Computed values

InGaZnO4 (amorphous), H atom (neighbours Zn at 1.65 Å (which has 4 O), Zn at 2.11 Å (3 O), In at 2.25 Å (3 O); nearest O at 2.65 and 2.71 Å) at an O vacancy holding one H (charge 0; as H on metal; the missing O was bonded to 1 In and 3 Zn; nearest metals In at 1.6 Å, Zn at 2.2 Å, Zn at 2.3 Å, Zn at 3.0 Å and In at 3.2 Å) | HSE06 on r2SCAN geometries (remark: not checked against measurements; a learned potential made the glass; it may ionize in a larger cell; this form is never the stable one in HSE06) | A_iso(¹H): 158 MHz | ¹H hyperfine interaction along the principal axis of weakest coupling: 150 MHz | ¹H hyperfine coupling tensor principal component (intermediate in magnitude): 151 MHz | ¹H HFCC (largest-magnitude principal component): 174 MHz